Computed values

We ran r2SCAN on the 48 Ga atoms in amorphous GaZnO_x (Ga/Zn = 2/1) (defect-free, melt-quenched sample 7) (remark: not checked against measurements; a learned potential made the glass) and found that its mean initial-state Ga 1s binding-energy shift (of the 42 bonded to 4 O, relative to the mean of all) is 0.02 eV and its mean initial-state Ga 1s binding-energy shift (of the 6 bonded to 5 O, relative to the mean of all) is -0.14 eV.